Mg2ScZn6 intermetallic in P6/mmm was studied in HSE06 hybrid DFT, where its calculated band-gap energy equals 0.00 eV. Within DFT (PBEsol), CdZn2O3 (cadmium zinc oxide) in Imm2 is found to have a lowest optical phonon frequency at Γ (imaginary shown as negative) of 75.38 1/cm. Zn2SnTe4 (zinc tin telluride) in P-42m was studied in HISS+SOC, where its directional harmonic mean hole mass ⟨1/mh*⟩⁻¹ equals 0.203 m₀. Pb2ZnSe3 (lead zinc selenide) in Cc was studied in r2SCAN meta-GGA, where its calculated band-gap energy equals 0.97 eV. Within PET-OMAD-S (machine-learned potential), VWGe (vanadium tungsten germanide) in P-62m is found to have a bulk elastic modulus of 216 GPa. Within PET-MAD-S 1.6 (machine-learned potential), Hg2Cd3S4Te in Imm2 (external pressure of 1 GPa) is found to have a lowest optical phonon frequency at Γ (imaginary shown as negative) of 20.89 1/cm. InGeTe3 in R-3 was studied in HSE06+D3(BJ), where its conduction-band effective mass equals 0.31 m₀. Within HSE06 hybrid DFT, TiAl3-type Pd3In in I4/mmm (+1.5% uniaxial strain along [110]) is found to have a calculated band-gap energy of 0.00 eV. TiVCo2P2 (titanium vanadium cobalt phosphide) in P-4m2 was studied in PET-OMat-S (machine-learned potential), where its atomic volume equals 13.1 A^3/atom. Within r2SCAN meta-GGA, Cs3RbPd2Te4 (cesium rubidium palladium telluride) in C2 (external pressure of 1 GPa) is found to have an atomic volume of 36.7 A^3/atom. Within SCAN0, MgCd3S3Se in P3m1 (+1.2% biaxial strain in the (0001) plane) is found to have a calculated band-gap energy of 2.93 eV. Within HISS, AuIrO2 in P63/mmc (remark: doubtful) is found to have a directional harmonic mean hole mass ⟨1/mh*⟩⁻¹ of 1.051 m₀. NiAs-type MgSe (+1.5% (0001) biaxial strain, out-of-plane dimension fixed) was studied in r²SCAN+D3(BJ), where its energy relative to the unstrained structure equals 4.727 meV atom⁻¹ and its direction-averaged in-plane stress σip (positive for tension) equals 2.481 GPa. Within HSE06 hybrid DFT, anti-ThCr2Si2-type BiGd2O2 ((001) biaxial strain, ε = +2%) is found to have an atomic volume of 21.5 A^3/atom. Within DFT (PBEsol), Hf2Pt2TlSb (hafnium platinum thallium antimonide) in I-42d (remark: without LO-TO splitting) is found to have a highest phonon wavenumber at q = 0 (without LO–TO splitting) of 192 1/cm. BiIn2YSeS3 in Pm was studied in r2SCAN meta-GGA (remark: doubtful), where its conduction-band effective mass equals 0.30 m₀.